Computed values

| Formula | Space group | Theory | Remark | ΔE$_{mix}$ vs. P$\bar{3}$1m Nb$_{2}$N and P$\bar{3}$1m V$_{2}$N [meV/atom] |
|---|---|---|---|---|
| NbV5N3 | Cm | r2SCAN+rVV10 | doubtful: it includes the strain energy of another functional's geometry | 37.54 |
| Nb$_{2}$V$_{4}$N$_{3}$ | C2 | r2SCAN+rVV10 | doubtful: it includes the strain energy of another functional's geometry | 61.58 |